compound & functional & Mo-F bond length in the first product (bond formed by the reaction) [Å] & Mayer's bond order for the new molybdenum-fluorine bond in the first-listed product & partial atomic charge (Hirshfeld) on Mo in product 1 [e] & r(H–Cl) for the bond formed in the second product [Å] & Mayer bond order between the newly bonded H and Cl atoms in the second product \\
\hline
the gas-phase protolysis MoOCl2F2 + HF → MoOClF3 + HCl & ωB97X-D3(BJ) & 1.84 & 0.91 & 1.05 & 1.28 & 0.99 \\